compound	case	theory	remark	activation barrier (from the adsorbed state) [eV]	transition-state energy (relative to the separated reactants) [eV]
methylated a-SiO2 (SiOCH model) with 2.8 Si-CH3 and 1.4 OH per nm²	reaction O-H* + SiMe3(NMe2) → O-SiMe3* + HNMe2 (SiMe3(NMe2) = (dimethylamino)trimethylsilane), 1.45 nm² cell	rev-vdW-DF2//r²SCAN+rVV10	r2SCAN+rVV10 missed its lab check on barriers; one patch of a glass that a learned potential made; the slab may have a lower form	0.52	-0.27